DFT results

[PBEsol] intermetallic YScAu₂Cd₂ [P4/mmm], under biaxial strain of +1.5% in the (110) plane: density of electronic states g(E) within roughly 0.2 eV on either side of the Fermi level = 0.477 states/eV per atom, energy difference ΔE with respect to the unstrained lattice = 4.985 meV per atom, mean in-plane stress σ_∥ (positive = tensile) = 2.644 GPa
[HSE06] Ca₆Zn₂N (calcium zinc nitride) [Fm3̄m] (remark: doubtful): density of electronic states g(E) within roughly 0.2 eV on either side of the Fermi level = 0.600 states/eV per atom
[r²SCAN] intermetallic Au₅Al [P4/mmm], +1.6% (001) biaxial strain, out-of-plane dimension fixed: density of electronic states g(E) within roughly 0.2 eV on either side of the Fermi level = 0.283 states/eV per atom, energy difference ΔE with respect to the unstrained lattice = 6.928 meV per atom, mean in-plane stress σ_∥ (positive = tensile) = 3.920 GPa
[PBEsol] intermetallic Ti₂NbSn [Cmcm]: density of electronic states g(E) within roughly 0.2 eV on either side of the Fermi level = 0.912 states/eV per atom
[PBEsol] intermetallic IrRhPb₄ [P4/mmm]: density of electronic states g(E) within roughly 0.2 eV on either side of the Fermi level = 0.445 states/eV per atom
[LDA] V2Pt6B [Fm-3m]: density of electronic states g(E) within roughly 0.2 eV on either side of the Fermi level = 1.030 states/eV per atom, spin polarization near E_F = 95.55 %, maximum spin magnetic moment on a single atom = 2.031 Bohr magnetons
[r²SCAN] Pd2Al [I4/mcm]: density of electronic states g(E) within roughly 0.2 eV on either side of the Fermi level = 0.347 states/eV per atom
[PBEsol] α-NbPt₃, under biaxial strain of -1% in the (100) plane: density of electronic states g(E) within roughly 0.2 eV on either side of the Fermi level = 0.602 states/eV per atom, energy difference ΔE with respect to the unstrained lattice = 5.199 meV per atom, mean in-plane stress σ_∥ (positive = tensile) = -5.345 GPa
[v2-sregTM] Mn3AlTe6 [Pm], at 4.5 GPa: density of electronic states g(E) within roughly 0.2 eV on either side of the Fermi level = 0.452 states/eV per atom, spin polarization near E_F = -3.05 %, maximum spin magnetic moment on a single atom = 3.480 Bohr magnetons
[MS-PBEl] Sr2IrPtGa4 [Amm2]: density of electronic states g(E) within roughly 0.2 eV on either side of the Fermi level = 0.430 states/eV per atom
[N12] Ge6SiC [P3m1], -1.2% biaxial strain in the (0001) plane: density of electronic states g(E) within roughly 0.2 eV on either side of the Fermi level = 0.088 states/eV per atom, energy difference ΔE with respect to the unstrained lattice = 3.611 meV per atom, mean in-plane stress σ_∥ (positive = tensile) = -2.335 GPa
[HSE06] L12 Pt3In [Pm-3m], +0.8% uniaxial strain along [110]: density of electronic states g(E) within roughly 0.2 eV on either side of the Fermi level = 0.524 states/eV per atom, Fermi-surface average of v_F = 5.644 10⁵ m/s
[optB86b-vdW] Cr2Ir [Fd-3m], +0.5% biaxial strain in the (001) plane: density of electronic states g(E) within roughly 0.2 eV on either side of the Fermi level = 0.783 states/eV per atom
[PBEsol] Ca2Cu2Zn [Immm], on the lattice of Ca2Ru2Zn: density of electronic states g(E) within roughly 0.2 eV on either side of the Fermi level = 0.634 states/eV per atom
[SCAN] intermetallic TaPd [R3̄m]: density of electronic states g(E) within roughly 0.2 eV on either side of the Fermi level = 0.778 states/eV per atom, Fermi-surface average of v_F = 5.229 10⁵ m/s, total energy with respect to the P4/nmm structure = 246.1 meV per atom
[PBEsol+SOC] intermetallic VRuFePt [Pmmm] (remark: doubtful): density of electronic states g(E) within roughly 0.2 eV on either side of the Fermi level = 0.893 states/eV per atom, maximum spin magnetic moment on a single atom = 2.304 Bohr magnetons, maximum on-site orbital magnetic moment (absolute value) = 0.052 Bohr magnetons
[PBEsol] intermetallic Cu₃Fe₂Co [Pm], under 2 GPa: density of electronic states g(E) within roughly 0.2 eV on either side of the Fermi level = 0.816 states/eV per atom, spin polarization near E_F = -51.65 %, maximum spin magnetic moment on a single atom = 2.389 Bohr magnetons
[r²SCAN] In₄GeS₃ [I4/mmm], under 2 GPa: density of electronic states g(E) within roughly 0.2 eV on either side of the Fermi level = 0.249 states/eV per atom
[GFN1-xTB (tight binding)] Si₂C₃ [R3m] (remark: doubtful: it relaxed to a cell whose proportions differ from the given one's by over 8%): density of electronic states g(E) within roughly 0.2 eV on either side of the Fermi level = 0.113 states/eV per atom
[PBEsol] Sr₂Mg₂AgAu₃Zn₂ [C2]: density of electronic states g(E) within roughly 0.2 eV on either side of the Fermi level = 0.468 states/eV per atom
[r²SCAN] Ca4Ni4Al [C2/m] (remark: doubtful): density of electronic states g(E) within roughly 0.2 eV on either side of the Fermi level = 0.489 states/eV per atom
[LDA] intermetallic MnPtCoSn [F4̄3m]: density of electronic states g(E) within roughly 0.2 eV on either side of the Fermi level = 0.901 states/eV per atom, Fermi-surface average of v_F = 3.064 10⁵ m/s, spin polarization near E_F = -51.70 %, maximum spin magnetic moment on a single atom = 3.464 Bohr magnetons
[PBEsol] intermetallic V₈CrMn [C2/m]: density of electronic states g(E) within roughly 0.2 eV on either side of the Fermi level = 1.267 states/eV per atom, G_VRH = 44.94 GPa, E_Hill = 126.0 GPa, polycrystalline Poisson's ratio ν (Hill average) = 0.402, isotropic aggregate V_P = 6.314 km/s, S-wave velocity of the polycrystalline material = 2.553 km/s
[PBEsol] cupric oxide [Cmce], uniaxial [100] strain of +1%: density of electronic states g(E) within roughly 0.2 eV on either side of the Fermi level = 0.775 states/eV per atom, energy difference ΔE with respect to the unstrained lattice = 0.726 meV per atom, stress along the uniaxial loading direction (positive for tension) = 1.949 GPa
[rev-vdW-DF2] MnFeSe2 [P-4m2], +3% uniaxial strain along [001]: density of electronic states g(E) within roughly 0.2 eV on either side of the Fermi level = 0.833 states/eV per atom, Fermi-surface average of v_F = 2.439 10⁵ m/s, spin polarization near E_F = 8.82 %, maximum spin magnetic moment on a single atom = 1.769 Bohr magnetons, energy difference ΔE with respect to the unstrained lattice = 1.689 meV per atom, stress along the uniaxial loading direction (positive for tension) = 1.040 GPa
[r²SCAN+SOC] MgCu₂F₆ (magnesium copper fluoride) [P3̄1m]: density of electronic states g(E) within roughly 0.2 eV on either side of the Fermi level = 1.016 states/eV per atom, maximum spin magnetic moment on a single atom = 0.771 Bohr magnetons, maximum on-site orbital magnetic moment (absolute value) = 0.082 Bohr magnetons
[rVV10] TaSn₂S₆ (tantalum tin sulfide) [R3̄], in the unit cell of VSn₂S₆: density of electronic states g(E) within roughly 0.2 eV on either side of the Fermi level = 0.258 states/eV per atom
[HSE06] Ta₃Hf₃GeSi₂ [P6̄2m]: density of electronic states g(E) within roughly 0.2 eV on either side of the Fermi level = 0.324 states/eV per atom
[HSE06] Ti₄N₃ (titanium nitride) [I4/mmm]: density of electronic states g(E) within roughly 0.2 eV on either side of the Fermi level = 0.356 states/eV per atom
[HSE06+D3(BJ)] Ta2WS2Se4 [P3m1]: density of electronic states g(E) within roughly 0.2 eV on either side of the Fermi level = 0.342 states/eV per atom
[PBEsol] intermetallic Co₂AgNi₅ [P2], +1.5% (001) biaxial strain, out-of-plane dimension fixed: density of electronic states g(E) within roughly 0.2 eV on either side of the Fermi level = 1.302 states/eV per atom, spin polarization near E_F = -74.24 %, maximum spin magnetic moment on a single atom = 1.741 Bohr magnetons, energy difference ΔE with respect to the unstrained lattice = 7.094 meV per atom, mean in-plane stress σ_∥ (positive = tensile) = 6.724 GPa
[rSCAN] intermetallic Mg₅NiIn [P4/mmm]: density of electronic states g(E) within roughly 0.2 eV on either side of the Fermi level = 0.377 states/eV per atom